Calculated properties

## La$_{2}$Si$_{2}$N$_{4}$S (space group P2$_{1}$), (10$\bar{1}$) surface plane
PBEsol results
surface energy σ: 1.05 J/m²

## CaLa$_{3}$C$_{6}$ (space group R3c)
r2SCAN results
formation energy from the elements: -0.24 eV per atom

## NbVO2Cl4 (space group P1), (20-1) surface
r2SCAN results
remark: perhaps lowered by a distortion
surface energy σ: 0.26 J/m²

## MgGa2N2 (space group P3m1)
HSE06 with spin-orbit coupling where it matters, averaged at 300 K, over all directions results
⟨m$_{h}$*⟩ (HSE06): 0.83 m_e

## ZnAl$_{2}$GeN$_{4}$ (space group I$\bar{4}$2m), temperature: 300, mass of: Ge, mass: 28.1
Boltzmann equation in r2SCAN, with Ge's mass set to 28.1 results
relative coherence contribution to the lattice thermal conductivity at 300 K (BTE, r2SCAN, one element's mass changed): 0.25 %
Γ$_{4ph}$/Γ$_{total}$ of heat-carrying phonons at 300 K (r2SCAN, BTE, mass of one element changed): 2.6 %
mean free path above which phonons carry half of the heat at 300 K (Boltzmann transport equation, r²SCAN, altered mass for one element): 400.7 nm
a-axis lattice thermal conductivity κ$_{lat}$ at 300 K with mass substitution on one element (r2SCAN, phonon BTE): 69.61 W/(m·K)
κ$_{l}$,b (300 K, BTE, r2SCAN, mass substitution on one element): 69.61 W/(m·K)
phonon thermal conductivity in the c direction at 300 K from the BTE with r2SCAN force constants and one element assigned a different mass: 72.67 W/(m·K)

## calcite-type vanadium borate, double counting: following, bands: r2scan, kelvin: 600, wavelength: 633
r2SCAN+DMFT at 600 K with no U on the anions, paramagnetic, at long wavelengths results
long-wavelength refractive index from DMFT: 2.07

## CdGa$_{4}$ON$_{4}$ (space group R3m), non-spin-polarized
r2SCAN results
ρ: 6.40 g/cc
atomization energy per atom: 4.16 eV per atom

## Li$_{2}$Ag (space group P6/mmm)
PBEsol results
formation energy from the elements: -0.15 eV per atom

## orthorhombic distrontium silicide (space group Pnma), (102) surface plane
r2SCAN results
surface energy σ: 0.69 J/m²

## BaGeAs$_{8}$O$_{12}$F$_{6}$ (space group P2/m)
HSE06 results
high-frequency dielectric constant: 2.73
wavenumber of the lowest optical phonon at the Γ point: -42 1/cm
ω$_{max}$(Γ) with LO–TO splitting: 819 1/cm

## α-germanium selenide (space group Pnma)
HSE06 with spin-orbit coupling where it matters, at 300 K results
m*$_{DOS}$,e (HSE06): 1.10 m_e

## Al$_{2}$Si$_{7}$C$_{7}$N$_{2}$ (space group Cmc2$_{1}$)
DD-r2SCANH results
calculated band-gap energy: 3.78 eV

## CdTiSnS4Cl2 (space group P3m1)
r2SCAN+rVV10 results
incompressibility: 33 GPa

## brannerite-type zinc metavanadate
r2SCAN results
net spin moment: 0.00 μ_B/atom

## YSc2Ti3B12 (space group P6/mmm), spin-orbit: if heavy
r2SCAN results
line resistivity at 8 nm linewidth and 300 K (square cross-section, r2SCAN with any spin-orbit coupling correction): 18.2 μΩ-cm

## AuAlSiTe$_{4}$ (space group I$\bar{4}$), temperature: 300
r2SCAN+rVV10 results
lattice contribution to the thermal conductivity at 300 K, maximized over direction (Boltzmann equation, r2SCAN functional): 1.50 W/(m·K)
r2SCAN-BTE orientationally averaged lattice thermal conductivity at 300 K in the isotopically pure limit: 1.45 W/(m·K)
Γ$_{4ph}$/Γ$_{total}$ of heat-carrying phonons at 300 K (r2SCAN, BTE): 13.5 %
MFP below which phonons contribute 50% of κ$_{lat}$ at 300 K (r²SCAN, BTE): 76.9 nm
κ$_{lat}$ along the a axis at 300 K from the phonon Boltzmann equation in r2SCAN: 1.50 W/(m·K)
b-axis κ$_{l}$ at T = 300 K obtained by solving the BTE with the r²SCAN functional: 1.50 W/(m·K)

## Li$_{5}$CuBi$_{2}$ (space group P$\bar{4}$m2)
r2SCAN results
formation energy from the elements: -0.47 eV per atom

## Sr$_{2}$AuO$_{3}$ (space group C2/m)
an optimally tuned hybrid (PBE-based, with a spin-orbit correction) results
calculated lowest direct band gap minus fundamental band gap from the optimally tuned hybrid: 0.17 eV

## BeB$_{2}$O$_{4}$ (space group Pc), temperature: 300
HSE06 results
κ$_{ph}$ at 300 K along the most thermally conductive direction, from the BTE at the HSE06 level: 155.37 W/(m·K)
κ$_{L}$,avg (300 K, isotopically pure, BTE, HSE06): 136.59 W/(m·K)
Γ$_{4ph}$/Γ$_{total}$ of heat-carrying modes (300 K, BTE, HSE06): 1.2 %
Λ$_{50}$ at 300 K (phonon BTE, HSE06): 226.2 nm
HSE06 lattice thermal conductivity in the a direction at 300 K from the phonon BTE: 116.07 W/(m·K)
b-axis lattice thermal conductivity at 300 K (HSE06, phonon BTE): 128.75 W/(m·K)

## Be$_{2}$PoTe (space group I$\bar{4}$2d)
r2SCAN+rVV10 results
incompressibility: 57 GPa

## Li$_{2}$MnSi$_{2}$O$_{6}$ (space group Fdd2)
r2SCAN+U, quasi-harmonic to first order results
r2SCAN+U mean linear CTE at 300 K: 8.0 10⁻⁶/K
mean linear thermal expansion coefficient from 300 to 1000 K calculated with r2SCAN+U: 10.5 10⁻⁶/K
r2SCAN+U Grüneisen parameter γ at 300 K: 0.73
r2SCAN+U thermal pressure coefficient at 300 K: 1.72 MPa/K

## Cd$_{2}$AsI (space group P$\bar{4}$m2)
r2SCAN+rVV10 with independent particles and HSE06's gap results
spread in the absorption edge across light polarizations: 0.01 eV
IPA optical dielectric constant: 6.99
maximum theoretical power conversion efficiency (PCE) of a solar absorber layer 500 nm thick: 30.9 %
abs. coeff. (589 nm): 5.99 per μm

## Nb$_{3}$SiC (space group Cmcm)
r2SCAN results
incompressibility: 231 GPa

## AgMnVO4 (space group Pnma)
r2SCAN+U results
maximum local magnetic moment: 4.15 μ_B
volume magnetization μ$_{0M}$: 0.00 T
min(E$_{non}$-FM) − E$_{FM}$: -5.2 meV per magnetic atom

## neodymium diselenide (space group P2$_{1}$/c)
r2SCAN+rVV10 results
ρ: 6.76 g/cc
decomposition energy ΔE$_{d}$ (compound minus competing phases): -3 meV per atom

## CuAlSiO$_{4}$ (space group R3)
r2SCAN+U results
average volume per atom: 12.0 Å3/atom

## sodium iron phosphate (space group Pna2$_{1}$)
r2SCAN+U results
ρ: 2.90 g/cc
decomposition energy ΔE$_{d}$ (compound minus competing phases): 41 meV per atom
measured: NaFePO4 (maricite, Pnma): density 3.66 g/cm³ (measured specific gravity, natural mineral)

## SrErS2 (space group R-3m)
r2SCAN results
average volume per atom: 23.2 Å3/atom

## AgBe2AlO4 (space group P-3m1), temperature: 300
Boltzmann equation in PET-MAD, on a structure that the potential relaxed and DFT didn't results
proportion of lattice thermal conductivity due to interband phonon tunnelling at 300 K (Boltzmann transport, machine-learned interatomic potential): 1.00 %
relative weight of the four-phonon channel in the scattering of phonons that carry heat, from MLIP-based Boltzmann transport at 300 K: 5.0 %
MFP below which phonons contribute 50% of κ$_{lat}$ at 300 K (ML potential, BTE): 42.2 nm
300 K lattice thermal conductivity (LTC) along a from the Peierls–Boltzmann equation using a machine-learned potential: 87.11 W/(m·K)
phononic thermal conductivity κ$_{ph}$ parallel to the crystallographic b axis at 300 K from the BTE with a machine learning potential (MLP): 87.11 W/(m·K)
lattice thermal conductivity along the c axis at 300 K (BTE, MLIP): 22.31 W/(m·K)

## ScPt$_{6}$In (space group Fm$\bar{3}$m)
r2SCAN results
formation energy from the elements: -0.76 eV per atom

## Si$_{2}$B$_{11}$As (space group Cm)
r2SCAN+rVV10 results
formation energy from the elements: -0.14 eV per atom

## InAl4Bi2Sb3 (space group I-4m2)
HSE06+D3 results
net spin moment: 0.00 μ_B/atom